Relaxed structures from a DFT study of a free-standing (001) film of 6 cation layers cut from polar orthorhombic (Pca21) Hf0.5Zr0.5O2; polar axis c, Hf and Zr in alternate planes, 1×2 cell, with 2 × (OH⁻ added on the positive face and H⁺ added on the negative face), doped with 2 Lu for Hf and 1 O vacancy per 53 Å² cell

They can include metastable forms, forms that only their symmetry keeps from distorting, and reference structures, such as a clean host or a free molecule. Many lattices were held, and may come from another functional. Learned potentials proposed many of the starting structures, and made any amorphous part.

A film (4 H, 10 Hf, 2 Lu, 49 O and 12 Zr atoms), relaxed in r2SCAN+rVV10:
77
Lattice="5.0381 0 0 -0.0032 10.4978 0 0 0 30.5" pbc="T T F"
H 1.474 1.9 6.991
O 2.102 1.26 7.359
O 2.669 4.189 7.413
H 3.436 4.8 7.366
O 4.671 5.998 8.038
O 0.596 8.62 8.124
O 0.272 3.212 8.266
O 4.369 0.592 8.64
Zr 3.525 2.448 8.65
Hf 1.173 4.916 8.727
Zr 4.042 7.716 8.832
Hf 1.159 10.441 8.762
O 2.346 6.495 9.7
O 2.749 9.192 9.724
O 2.163 1.312 9.97
O 2.669 3.871 9.959
O 0.373 4.637 10.64
O 4.67 7.214 10.646
O 0.428 9.825 10.688
O 4.495 2.093 10.786
Hf 3.687 0.237 11.089
Zr 1.482 8.064 11.111
Hf 3.61 5.37 11.177
Zr 1.286 2.781 11.264
O 2.801 9.238 12.336
O 2.297 1.323 12.446
O 2.326 6.601 12.359
O 2.715 4.009 12.464
O 4.66 0.629 13.062
O 4.65 5.867 13.057
O 0.486 8.481 13.065
O 0.43 3.271 13.188
Zr 3.695 2.406 13.688
Hf 1.356 5.076 13.734
Zr 3.758 7.692 13.655
Hf 1.36 10.291 13.658
O 2.308 1.206 14.946
O 2.347 6.479 14.92
O 2.753 9.111 14.916
O 2.758 3.858 14.973
O 4.687 7.165 15.538
O 0.374 9.805 15.529
O 4.642 1.938 15.602
O 0.436 4.583 15.629
Hf 3.674 0.141 16.214
Zr 1.358 2.745 16.212
Hf 3.724 5.412 16.192
Zr 1.372 8.049 16.181
O 2.372 6.602 17.436
O 2.307 1.355 17.452
O 2.786 3.995 17.478
O 2.701 9.252 17.479
O 4.666 0.666 18.036
O 4.707 5.88 18.098
O 0.359 8.507 18.058
O 0.425 3.313 18.235
Hf 1.464 5.119 18.627
Zr 3.69 2.417 18.725
Zr 3.714 7.661 18.829
Hf 1.281 10.248 18.761
O 2.271 1.188 19.898
O 2.221 6.454 19.952
O 2.693 9.116 20.017
O 2.629 3.854 20.085
O 4.624 1.877 20.567
O 0.272 9.809 20.647
O 4.612 7.083 20.656
Zr 3.505 0.184 21.221
Zr 1.317 2.656 21.241
Lu 1.4 7.961 21.313
Lu 3.616 5.401 21.352
O 0.38 4.341 21.79
O 2.456 1.598 22.423
O 2.752 9.265 22.618
H 1.473 5.636 22.686
O 2.171 6.325 22.668
H 2.558 9.566 23.509

A film (4 H, 10 Hf, 2 Lu, 49 O and 12 Zr atoms), relaxed in r2SCAN+rVV10:
77
Lattice="5.0381 0 0 -0.0032 10.4978 0 0 0 30.5" pbc="T T F"
H 1.477 1.99 6.994
O 2.102 1.352 7.371
O 2.666 4.283 7.421
H 3.433 4.893 7.376
O 4.668 6.093 8.047
O 0.597 8.714 8.142
O 0.271 3.307 8.282
O 4.368 0.686 8.648
Zr 3.524 2.542 8.662
Hf 1.171 5.013 8.737
Hf 1.161 0.039 8.775
Zr 4.038 7.811 8.841
O 2.344 6.593 9.707
O 2.749 9.289 9.741
O 2.163 1.406 9.982
O 2.668 3.969 9.966
O 0.371 4.737 10.651
O 4.667 7.314 10.655
O 0.426 9.925 10.704
O 4.492 2.187 10.796
Hf 3.685 0.332 11.106
Zr 1.477 8.164 11.122
Hf 3.605 5.469 11.187
Zr 1.285 2.878 11.27
O 2.318 6.702 12.362
O 2.796 9.336 12.353
O 2.294 1.42 12.461
O 2.712 4.106 12.47
O 4.657 0.723 13.081
O 4.638 5.977 13.067
O 0.483 8.582 13.097
O 0.424 3.366 13.181
Zr 3.695 2.504 13.697
Hf 1.337 5.172 13.731
Zr 3.745 7.797 13.669
Hf 1.362 10.392 13.682
O 2.329 6.583 14.913
O 2.755 9.218 14.935
O 2.314 1.306 14.968
O 2.744 3.959 14.97
O 4.647 2.035 15.608
O 0.399 4.683 15.593
O 4.652 7.293 15.592
O 0.386 9.914 15.57
Hf 3.7 0.265 16.226
Zr 1.368 2.869 16.215
Hf 3.673 5.496 16.204
Zr 1.368 8.135 16.19
O 2.312 6.699 17.424
O 2.34 1.452 17.493
O 2.734 4.103 17.491
O 2.748 9.361 17.483
O 4.692 0.732 18.13
O 0.402 3.377 18.097
O 4.666 6.007 18.054
O 0.457 8.632 18.168
Hf 1.315 5.125 18.722
Zr 3.723 7.803 18.661
Zr 3.718 2.544 18.784
Hf 1.389 10.441 18.797
O 2.31 6.577 19.865
O 2.303 1.368 19.99
O 2.746 4.031 20.014
O 2.821 9.188 20.027
O 4.676 2.078 20.629
O 4.658 7.261 20.573
O 0.336 4.738 20.689
O 0.541 9.899 20.822
Zr 1.401 8.015 21.061
Lu 3.717 0.34 21.202
Zr 3.572 5.57 21.195
Lu 1.46 2.889 21.3
O 2.468 7.061 22.391
O 2.456 1.345 22.686
O 2.708 4.285 22.686
H 2.321 4.904 23.317
H 2.748 1.751 23.506

A film (4 H, 10 Hf, 2 Lu, 49 O and 12 Zr atoms), relaxed in r2SCAN+rVV10:
77
Lattice="5.0381 0 0 -0.0032 10.4978 0 0 0 30.5" pbc="T T F"
H 1.49 1.865 6.993
O 2.111 1.23 7.378
O 2.672 4.166 7.433
H 3.44 4.777 7.387
O 4.675 5.974 8.057
O 0.597 8.6 8.145
O 0.277 3.189 8.292
O 4.373 0.57 8.671
Zr 3.528 2.426 8.672
Hf 1.176 4.894 8.748
Hf 1.164 10.418 8.785
Zr 4.045 7.693 8.851
O 2.349 6.474 9.72
O 2.753 9.17 9.743
O 2.167 1.292 9.988
O 2.675 3.851 9.979
O 0.378 4.617 10.661
O 4.673 7.194 10.664
O 0.436 9.804 10.715
O 4.498 2.072 10.814
Hf 3.692 0.213 11.109
Zr 1.487 8.04 11.132
Hf 3.613 5.349 11.199
Zr 1.291 2.76 11.282
O 2.329 6.579 12.382
O 2.807 9.212 12.353
O 2.302 1.299 12.459
O 2.719 3.986 12.485
O 4.661 0.604 13.093
O 4.652 5.846 13.072
O 0.491 8.455 13.09
O 0.438 3.244 13.206
Zr 3.697 2.386 13.703
Zr 3.764 7.666 13.677
Hf 1.368 10.266 13.676
Hf 1.35 5.051 13.754
O 2.346 6.453 14.945
O 2.762 9.086 14.926
O 2.316 1.187 14.951
O 2.757 3.842 14.993
O 4.641 1.923 15.631
O 0.407 4.56 15.625
O 4.677 7.15 15.583
O 0.396 9.782 15.553
Hf 3.693 0.119 16.203
Zr 1.367 2.748 16.22
Hf 3.698 5.388 16.24
Zr 1.387 8.002 16.198
O 2.321 1.317 17.446
O 2.759 3.986 17.513
O 2.347 6.576 17.484
O 2.741 9.222 17.474
O 4.679 0.624 18.059
O 4.698 5.854 18.139
O 0.407 8.501 18.081
O 0.468 3.249 18.195
Zr 3.729 2.421 18.676
Hf 1.325 10.243 18.723
Hf 1.397 5.06 18.808
Zr 3.731 7.663 18.783
O 2.319 1.193 19.878
O 2.832 3.804 20.047
O 2.314 6.486 19.988
O 2.754 9.147 20.009
O 4.667 1.876 20.588
O 4.685 7.197 20.627
O 0.343 9.85 20.688
O 0.552 4.519 20.832
Zr 1.411 2.63 21.075
Zr 3.584 0.184 21.2
Lu 3.725 5.457 21.205
Lu 1.468 8.004 21.298
O 2.476 1.672 22.403
O 2.464 6.463 22.686
O 2.712 9.398 22.688
H 2.32 10.022 23.311
H 2.752 6.869 23.507

A film (4 H, 10 Hf, 2 Lu, 49 O and 12 Zr atoms), relaxed in r2SCAN+rVV10:
77
Lattice="5.0381 0 0 -0.0032 10.4978 0 0 0 30.5" pbc="T T F"
H 1.403 2.019 6.981
O 2.029 1.38 7.356
O 2.593 4.312 7.415
H 3.36 4.923 7.37
O 4.594 6.12 8.04
O 0.528 8.735 8.125
O 0.198 3.336 8.271
O 4.297 0.709 8.623
Zr 3.452 2.566 8.648
Hf 1.097 5.04 8.729
Hf 1.09 0.062 8.755
Zr 3.973 7.839 8.839
O 2.272 6.617 9.707
O 2.677 9.312 9.725
O 2.091 1.427 9.968
O 2.593 3.993 9.959
O 0.296 4.765 10.645
O 4.597 7.333 10.654
O 0.352 9.94 10.68
O 4.423 2.21 10.766
Hf 3.617 0.356 11.087
Zr 1.41 8.185 11.112
Hf 3.526 5.491 11.183
Zr 1.213 2.902 11.254
O 2.73 9.359 12.336
O 2.246 6.728 12.368
O 2.229 1.449 12.451
O 2.636 4.129 12.465
O 4.599 0.751 13.046
O 0.336 3.407 13.143
O 4.548 5.996 13.089
O 0.413 8.6 13.074
Zr 3.634 2.515 13.684
Hf 1.245 5.187 13.719
Zr 3.685 7.834 13.673
Hf 1.308 10.418 13.666
O 2.242 6.595 14.923
O 2.702 9.237 14.905
O 2.269 1.326 14.976
O 2.646 3.972 14.958
O 0.319 9.906 15.481
O 4.639 2.079 15.553
O 0.321 4.714 15.615
O 4.584 7.271 15.658
Hf 3.553 5.461 16.115
Hf 3.677 0.319 16.204
Zr 1.307 8.18 16.178
Zr 1.332 2.896 16.307
O 2.686 9.415 17.421
O 2.383 1.516 17.532
O 2.796 4.165 17.491
O 2.386 6.711 17.523
O 4.782 0.795 17.97
O 0.369 8.666 17.988
O 0.428 3.526 18.14
Zr 3.671 7.905 18.676
Hf 1.381 10.43 18.788
Zr 3.846 2.47 18.893
Hf 1.514 5.136 18.93
O 4.777 6.202 18.993
O 2.766 9.199 19.93
O 2.372 1.266 20.044
O 2.91 3.97 20.005
O 2.454 6.662 20.223
O 0.321 9.658 20.492
O 4.796 1.927 20.654
O 0.619 4.562 20.757
Zr 4.019 5.542 21.141
Lu 3.633 0.14 21.37
Lu 1.632 2.799 21.372
Zr 1.449 8.214 21.357
O 4.891 7.102 21.949
O 2.954 4.444 22.569
O 2.473 9.214 22.586
O 2.535 1.487 22.819
H 2.19 0.817 23.418
H 3.077 4.412 23.519

A film (4 H, 10 Hf, 2 Lu, 49 O and 12 Zr atoms), relaxed in r2SCAN+rVV10:
77
Lattice="5.0381 0 0 -0.0032 10.4978 0 0 0 30.4" pbc="T T F"
H 1.494 1.864 7.007
O 2.114 1.23 7.395
H 3.442 4.777 7.406
O 2.674 4.166 7.451
O 4.675 5.975 8.076
O 0.593 8.603 8.156
O 0.278 3.188 8.31
O 4.374 0.571 8.693
Zr 3.529 2.427 8.691
Hf 1.177 4.894 8.766
Hf 1.165 10.418 8.8
Zr 4.045 7.694 8.869
O 2.349 6.474 9.738
O 2.752 9.169 9.755
O 2.167 1.291 10.006
O 2.676 3.851 9.997
O 0.379 4.617 10.677
O 4.673 7.194 10.683
O 0.436 9.801 10.73
O 4.498 2.073 10.832
Hf 3.694 0.214 11.124
Zr 1.489 8.04 11.149
Hf 3.615 5.349 11.217
Zr 1.292 2.761 11.3
O 2.331 6.578 12.399
O 2.81 9.212 12.363
O 2.304 1.299 12.48
O 2.722 3.986 12.506
O 4.662 0.601 13.109
O 4.657 5.846 13.089
O 0.497 8.455 13.115
O 0.437 3.245 13.217
Zr 3.701 2.385 13.723
Zr 3.768 7.664 13.694
Hf 1.375 10.27 13.693
Hf 1.35 5.046 13.773
O 2.772 9.09 14.928
O 2.32 1.189 14.982
O 2.757 3.836 15.021
O 2.353 6.445 14.959
O 4.66 1.921 15.63
O 0.409 4.558 15.647
O 4.674 7.146 15.615
O 0.408 9.784 15.572
Hf 3.713 0.134 16.214
Zr 1.399 7.996 16.196
Zr 1.37 2.754 16.26
Hf 3.69 5.367 16.266
O 2.33 1.322 17.497
O 2.355 6.578 17.492
O 2.763 9.22 17.452
O 2.755 3.976 17.555
O 4.676 0.624 18.081
O 0.436 8.508 18.081
O 0.443 3.238 18.217
O 4.699 5.858 18.168
Zr 3.761 7.663 18.715
Hf 1.35 10.287 18.694
Zr 3.719 2.408 18.8
Hf 1.387 5.022 18.859
O 2.744 9.107 19.925
O 2.284 1.138 19.98
O 2.327 6.545 19.995
O 2.824 3.846 20.096
O 4.584 1.847 20.684
O 4.736 7.248 20.683
O 0.359 9.78 20.66
O 0.508 4.567 20.759
Zr 3.581 0.056 21.23
Lu 1.363 2.651 21.166
Lu 3.73 5.489 21.198
Zr 1.517 8.071 21.233
O 2.589 9.313 22.479
O 2.571 1.594 22.649
O 2.366 6.523 22.639
H 2.237 1.019 23.346
H 2.669 7.039 23.393

A film (4 H, 10 Hf, 2 Lu, 49 O and 12 Zr atoms), relaxed in r2SCAN+rVV10:
77
Lattice="5.0381 0 0 -0.0032 10.4978 0 0 0 30.9" pbc="T T F"
H 1.991 1.723 6.99
H 3.183 5.198 7.629
O 2.212 1.48 7.895
O 2.472 4.604 7.92
O 5.029 9.378 8.044
O 4.782 6.485 8.11
O 4.997 3.651 8.207
Hf 1.06 0.127 9.1
Zr 3.44 2.93 9.095
Hf 0.863 5.171 9.136
Zr 4.117 7.979 9.21
O 4.619 1.318 9.79
O 2.516 9.359 9.897
O 2.531 6.716 10.1
O 2.176 1.444 10.443
O 2.238 4.065 10.391
O 0.031 9.385 10.638
O 4.78 4.018 10.721
O 0.024 6.717 10.655
Hf 3.614 0.286 11.394
Zr 1.459 8.104 11.493
Hf 3.533 5.455 11.561
Zr 1.25 2.778 11.82
O 5.023 1.076 12.621
O 2.818 9.285 12.575
O 2.289 6.699 12.747
O 2.696 3.998 12.825
O 2.531 1.409 12.879
O 4.622 5.99 13.214
O 0.381 8.646 13.27
O 0.368 3.419 13.534
Zr 3.773 7.728 14.021
Zr 3.715 2.543 14.135
Lu 1.349 10.431 14.096
Lu 1.305 5.236 14.219
O 2.824 9.165 15.289
O 2.488 1.274 15.406
O 2.511 6.568 15.389
O 2.846 3.893 15.458
O 4.914 1.755 15.709
O 4.904 7.066 15.749
O 0.402 9.744 16.014
O 0.433 4.514 16.104
Hf 3.757 0.179 16.641
Zr 1.432 2.76 16.618
Hf 3.775 5.442 16.644
Zr 1.464 8.052 16.574
O 2.418 1.388 17.925
O 2.43 6.64 17.9
O 2.808 9.265 17.878
O 2.861 4.038 18.063
O 0.455 3.212 18.395
O 4.821 6.016 18.398
O 4.732 0.736 18.506
O 0.443 8.559 18.513
Hf 1.388 5.038 19.126
Hf 1.391 10.352 19.104
Zr 3.785 7.681 19.154
Zr 3.794 2.51 19.312
O 2.316 1.142 20.414
O 2.351 6.454 20.421
O 2.705 9.083 20.362
O 5.008 4.299 20.47
O 2.497 3.876 20.795
O 0.239 9.668 21.108
O 4.638 1.791 21.189
O 4.756 7.007 21.175
Hf 3.477 0.051 21.663
Hf 3.776 5.333 21.708
Zr 1.501 8.044 21.665
Zr 0.968 2.994 21.904
O 2.543 9.267 22.889
O 2.31 1.644 22.965
O 4.88 4.206 22.996
O 2.326 6.347 22.958
H 2.182 1.347 23.87
H 2.394 6.458 23.91

A film (4 H, 10 Hf, 2 Lu, 49 O and 12 Zr atoms), relaxed in r2SCAN+rVV10:
77
Lattice="5.0381 0 0 -0.0032 10.4978 0 0 0 31.1" pbc="T T F"
H 2.038 1.328 6.993
O 2.194 1.242 7.938
H 3.211 5.059 7.858
O 2.462 4.462 8.041
O 0.005 9.21 8.181
O 4.854 6.326 8.376
O 5.034 3.539 8.601
Zr 3.368 2.71 9.094
Hf 1.059 10.457 9.252
Hf 0.982 5.104 9.427
Zr 4.13 7.865 9.4
O 4.601 1.186 9.854
O 2.538 9.221 10.053
O 2.536 6.531 10.252
O 2.171 1.321 10.558
O 2.567 3.876 10.558
O 0.057 9.304 10.775
O 0.008 6.72 10.912
O 0.124 4.128 11.172
Hf 3.679 0.218 11.53
Zr 1.479 8.048 11.735
Hf 3.619 5.376 11.752
Zr 1.355 2.671 12.001
O 0.146 0.999 12.662
O 2.866 9.27 12.724
O 2.331 6.568 12.907
O 2.715 1.386 13.045
O 2.727 3.991 13.059
O 0.482 8.596 13.416
O 4.714 5.837 13.512
O 0.525 3.245 13.849
Lu 1.42 10.372 14.219
Zr 1.349 5.154 14.344
Lu 3.781 7.735 14.262
Zr 3.748 2.552 14.399
O 2.761 9.18 15.519
O 2.44 1.291 15.575
O 2.82 3.906 15.641
O 2.374 6.493 15.56
O 4.825 1.796 16.023
O 4.777 7.115 16.129
O 0.336 9.764 16.127
O 0.407 4.547 16.184
Hf 3.701 0.157 16.827
Zr 1.406 2.768 16.812
Hf 3.744 5.463 16.844
Zr 1.402 8.077 16.767
O 2.358 1.391 18.118
O 2.378 6.646 18.087
O 2.746 9.274 18.091
O 2.8 4.036 18.245
O 0.384 3.249 18.537
O 4.763 5.992 18.629
O 4.679 0.733 18.725
O 0.385 8.576 18.698
Hf 1.351 5.041 19.334
Zr 3.734 7.68 19.337
Hf 1.339 10.354 19.32
Zr 3.759 2.505 19.499
O 2.271 1.147 20.621
O 2.319 6.454 20.617
O 2.667 9.078 20.566
O 4.973 4.268 20.662
O 2.458 3.873 20.984
O 0.204 9.66 21.318
O 4.6 1.78 21.381
O 4.73 6.992 21.378
Hf 3.438 0.045 21.863
Hf 3.749 5.321 21.9
Zr 1.468 8.035 21.874
Zr 0.937 2.975 22.096
O 2.511 9.26 23.095
O 2.281 1.634 23.168
O 4.852 4.194 23.187
O 2.299 6.329 23.153
H 2.156 1.342 24.075
H 2.357 6.423 24.107

A film (4 H, 10 Hf, 2 Lu, 49 O and 12 Zr atoms), relaxed in r2SCAN+rVV10:
77
Lattice="5.0381 0 0 -0.0032 10.4978 0 0 0 30.9" pbc="T T F"
H 2.056 1.667 6.983
H 3.244 5.15 7.651
O 2.267 1.43 7.892
O 2.526 4.557 7.931
O 0.024 9.327 8.033
O 4.865 6.443 8.135
O 0.019 3.617 8.251
Hf 1.106 0.061 9.087
Zr 3.491 2.871 9.09
Hf 0.939 5.144 9.169
Zr 4.159 7.934 9.223
O 4.668 1.267 9.779
O 2.562 9.307 9.878
O 2.574 6.639 10.084
O 2.214 1.387 10.442
O 2.316 3.999 10.412
O 0.077 9.333 10.619
O 0.051 6.663 10.692
O 4.85 3.954 10.782
Hf 3.655 0.228 11.381
Zr 1.482 8.059 11.546
Hf 3.575 5.406 11.554
Zr 1.274 2.694 11.81
O 0.033 1.038 12.596
O 2.86 9.258 12.555
O 2.301 6.565 12.736
O 2.59 1.37 12.88
O 2.687 3.978 12.863
O 0.468 8.59 13.236
O 4.711 5.84 13.268
O 0.445 3.316 13.605
Lu 3.773 7.72 14.077
Lu 1.372 10.361 14.071
Zr 3.718 2.499 14.169
Zr 1.329 5.154 14.166
O 2.748 9.154 15.342
O 2.44 1.261 15.403
O 2.808 3.869 15.443
O 2.385 6.467 15.381
O 4.843 1.748 15.774
O 4.794 7.061 15.915
O 0.401 4.512 15.997
O 0.326 9.722 15.973
Hf 3.693 0.132 16.645
Zr 1.397 2.733 16.617
Zr 1.4 8.038 16.586
Hf 3.736 5.421 16.653
O 2.351 1.36 17.934
O 2.375 6.609 17.902
O 2.745 9.24 17.908
O 2.79 4.001 18.055
O 0.369 3.213 18.342
O 4.757 5.959 18.434
O 4.674 0.704 18.53
O 0.382 8.534 18.52
Hf 1.34 5.005 19.141
Hf 1.332 10.318 19.129
Zr 3.727 7.643 19.154
Zr 3.747 2.471 19.312
O 2.262 1.109 20.432
O 2.305 6.416 20.429
O 2.655 9.042 20.379
O 4.961 4.234 20.47
O 2.447 3.836 20.794
O 0.19 9.626 21.127
O 4.59 1.746 21.193
O 4.715 6.958 21.185
Hf 3.426 0.01 21.676
Hf 3.735 5.286 21.709
Zr 1.452 8.001 21.681
Zr 0.925 2.943 21.908
O 2.493 9.226 22.905
O 2.268 1.6 22.979
O 4.839 4.162 22.997
O 2.286 6.295 22.963
H 2.137 1.302 23.884
H 2.345 6.39 23.917

A film (4 H, 10 Hf, 2 Lu, 49 O and 12 Zr atoms), relaxed in r2SCAN+rVV10:
77
Lattice="5.0381 0 0 -0.0032 10.4978 0 0 0 30.5" pbc="T T F"
H 1.562 2.004 6.998
O 2.198 1.362 7.35
O 2.788 4.28 7.396
H 3.558 4.887 7.358
O 4.788 6.086 8.047
O 0.737 8.698 8.136
O 0.384 3.311 8.264
O 4.485 0.675 8.545
Zr 3.642 2.523 8.63
Hf 1.268 0.041 8.749
Hf 1.304 5.004 8.717
Zr 4.159 7.814 8.821
O 2.469 6.588 9.679
O 2.868 9.29 9.742
O 2.787 3.948 9.941
O 2.284 1.391 9.97
O 4.794 7.296 10.625
O 4.618 2.157 10.749
O 0.517 4.725 10.652
O 0.516 9.925 10.672
Hf 3.776 0.322 11.13
Hf 3.747 5.457 11.13
Zr 1.585 8.181 11.099
Zr 1.387 2.847 11.263
O 2.446 6.682 12.317
O 2.839 4.086 12.417
O 2.874 9.33 12.357
O 2.374 1.417 12.459
O 4.744 5.934 13.038
O 4.743 0.735 13.078
O 0.547 8.562 13.05
O 0.488 3.415 13.238
Hf 1.534 5.213 13.564
Zr 3.858 7.742 13.712
Hf 1.437 10.359 13.683
Zr 3.754 2.497 13.75
O 2.363 1.241 14.946
O 2.305 6.557 14.896
O 2.8 9.144 14.934
O 2.638 3.985 14.953
O 4.758 7.131 15.503
O 4.597 2.11 15.628
O 0.436 9.865 15.57
Zr 3.709 0.24 16.204
Zr 1.422 8.014 16.178
Lu 1.418 2.833 16.315
Lu 3.655 5.371 16.304
O 0.536 4.777 16.985
O 2.245 1.316 17.544
O 2.735 9.285 17.487
O 2.532 6.646 17.617
O 2.863 3.882 17.8
O 0.298 8.475 17.941
O 4.626 0.799 18.097
Hf 1.247 10.275 18.567
Hf 1.434 5.074 18.838
Zr 3.526 2.335 19.039
Zr 3.66 7.892 18.976
O 0.274 3.366 19.321
O 4.892 6.202 19.708
O 2.047 1.063 20.025
O 2.204 9.054 19.954
O 2.415 6.535 20.168
O 2.538 3.859 20.404
O 4.671 9.1 20.533
O 4.422 1.427 20.893
Zr 0.943 2.659 21.251
Hf 3.134 10.32 21.305
Hf 3.784 5.466 21.433
Zr 1.172 7.726 21.462
O 4.926 4.003 22.16
O 4.645 6.97 22.344
O 2.154 9.084 22.523
O 2.113 1.392 22.562
O 2.121 5.967 22.554
H 1.833 1.079 23.426
H 1.984 5.917 23.502

A film (4 H, 10 Hf, 2 Lu, 49 O and 12 Zr atoms), relaxed in r2SCAN+rVV10:
77
Lattice="5.0381 0 0 -0.0032 10.4978 0 0 0 30.4" pbc="T T F"
H 1.543 1.976 6.982
O 2.179 1.334 7.332
H 3.539 4.86 7.341
O 2.769 4.253 7.378
O 4.769 6.06 8.031
O 0.719 8.671 8.117
O 0.365 3.284 8.244
O 4.466 0.647 8.525
Zr 3.623 2.494 8.611
Hf 1.249 0.013 8.731
Hf 1.285 4.976 8.698
Zr 4.14 7.789 8.804
O 2.45 6.56 9.66
O 2.849 9.263 9.725
O 2.768 3.919 9.922
O 2.266 1.363 9.953
O 0.498 4.696 10.635
O 4.775 7.269 10.608
O 4.599 2.129 10.728
O 0.497 9.897 10.653
Hf 3.758 0.295 11.113
Hf 3.728 5.428 11.111
Zr 1.567 8.153 11.081
Zr 1.367 2.817 11.246
O 2.428 6.653 12.297
O 2.858 9.303 12.34
O 2.358 1.392 12.444
O 2.82 4.057 12.398
O 4.726 5.908 13.023
O 0.533 8.537 13.031
O 4.728 0.712 13.057
O 0.469 3.386 13.222
Hf 1.517 5.184 13.547
Zr 3.736 2.47 13.736
Zr 3.842 7.718 13.69
Hf 1.418 10.335 13.667
O 2.348 1.214 14.935
O 2.626 3.956 14.933
O 2.291 6.535 14.87
O 2.787 9.124 14.92
O 4.743 7.117 15.483
O 0.413 9.842 15.543
O 4.579 2.082 15.62
Zr 1.409 8 16.148
Zr 3.692 0.215 16.199
Lu 1.408 2.796 16.303
Lu 3.644 5.35 16.271
O 0.539 4.76 16.92
O 2.231 1.287 17.548
O 2.712 9.266 17.487
O 2.518 6.638 17.573
O 2.861 3.869 17.771
O 0.299 8.452 17.919
O 4.623 0.776 18.094
Hf 1.221 10.232 18.612
Hf 1.403 5.078 18.775
Zr 3.658 7.868 18.927
Zr 3.535 2.332 18.993
O 0.322 3.323 19.252
O 4.787 6.12 19.553
O 2.073 1.062 20.025
O 2.288 9.05 19.978
O 2.339 6.554 20.113
O 2.573 3.876 20.384
O 4.789 9.23 20.432
O 4.429 1.507 20.901
Zr 0.982 2.675 21.207
Hf 3.207 10.36 21.287
Hf 3.735 5.488 21.361
Zr 1.248 7.795 21.49
O 0.047 4.167 22.072
O 4.587 7.072 22.143
O 2.152 1.454 22.54
O 2.216 9.161 22.534
O 2.133 6.011 22.598
H 1.391 5.389 22.718
H 1.894 1.16 23.418

A film (4 H, 10 Hf, 2 Lu, 49 O and 12 Zr atoms), relaxed in r2SCAN+rVV10:
77
Lattice="5.0381 0 0 -0.0032 10.4978 0 0 0 30.9" pbc="T T F"
H 0.176 9.186 7.025
O 2.829 4.491 7.833
H 3.554 5.163 7.82
O 2.877 1.193 7.974
O 0.166 9.305 7.977
O 4.81 6.267 8.403
O 0.434 3.22 8.471
Zr 3.564 2.701 8.93
Zr 1.143 5.031 9.025
Lu 1.231 0.361 9.096
Lu 4.014 8.022 9.317
O 2.299 6.657 10.129
O 2.545 9.404 10.125
O 2.398 1.52 10.442
O 2.61 3.997 10.364
O 4.861 1.707 10.52
O 0.085 9.594 10.645
O 0.203 4.536 10.924
O 4.657 7.177 11.153
Hf 3.647 0.258 11.476
Hf 3.551 5.486 11.541
Zr 1.388 8.135 11.482
Zr 1.274 2.847 11.575
O 2.704 9.309 12.743
O 2.228 6.651 12.78
O 2.301 1.4 12.869
O 2.68 4.05 12.858
O 4.719 0.762 13.248
O 0.379 8.629 13.44
O 0.343 3.335 13.454
O 4.583 5.917 13.49
Zr 3.689 7.733 14.019
Zr 3.653 2.487 14.091
Hf 1.295 5.121 14.095
Hf 1.334 10.373 14.069
O 2.278 6.523 15.327
O 2.711 9.163 15.315
O 2.311 1.243 15.368
O 2.71 3.908 15.403
O 4.665 1.933 15.892
O 0.347 4.615 15.944
O 4.621 7.238 15.924
O 0.34 9.877 15.949
Hf 3.654 0.219 16.631
Zr 1.315 2.806 16.595
Hf 3.661 5.469 16.583
Zr 1.319 8.085 16.561
O 2.302 1.443 17.899
O 2.305 6.682 17.852
O 2.683 9.315 17.863
O 2.742 4.09 18.016
O 0.334 3.303 18.335
O 4.7 6.038 18.367
O 4.616 0.779 18.514
O 0.326 8.621 18.475
Hf 1.284 5.095 19.099
Zr 3.67 7.716 19.093
Hf 1.284 10.401 19.096
Zr 3.69 2.562 19.276
O 2.62 9.131 20.334
O 2.217 1.2 20.392
O 4.913 4.338 20.439
O 2.262 6.51 20.383
O 2.401 3.93 20.757
O 4.673 7.053 21.136
O 0.156 9.725 21.085
O 4.542 1.845 21.157
Hf 3.387 0.104 21.631
Zr 1.413 8.097 21.638
Hf 3.69 5.385 21.672
Zr 0.877 3.042 21.873
O 2.222 1.698 22.938
O 2.24 6.4 22.922
O 2.455 9.323 22.861
O 4.792 4.262 22.963
H 2.091 1.401 23.843
H 2.302 6.504 23.875
